Calculated properties

formula  symmetry  case  functional  result
monoclinic InB3N3Sb  Cm  -  OFR2  electronic DOS in a window of about ±0.2 eV centered on the Fermi energy 0.184 states/eV per atom
monoclinic PdAu2  C2/m  under uniaxial strain of -3.6% in the [010] direction  PBEsol  electronic DOS in a window of about ±0.2 eV centered on the Fermi energy 0.372 states/eV per atom; uniaxial normal stress (compression negative) -2.036 GPa
cubic CoAgAl2  Fm-3m  -  PBEsol  electronic DOS in a window of about ±0.2 eV centered on the Fermi energy 0.568 states/eV per atom; average Fermi velocity 5.301 10⁵ m/s; shear modulus (VRH average) 46.95 GPa; Young's modulus (Voigt–Reuss–Hill average) 127.4 GPa; single-crystal elastic constant C11 175.3 GPa; single-crystal elastic constant C12 134.8 GPa
orthorhombic Cr2Pt2AgAu3  Fmmm  -  r²SCAN+rVV10  electronic DOS in a window of about ±0.2 eV centered on the Fermi energy 0.497 states/eV per atom; spin polarization P close to the Fermi level 75.02 %; highest spin moment of any atom 3.804 μB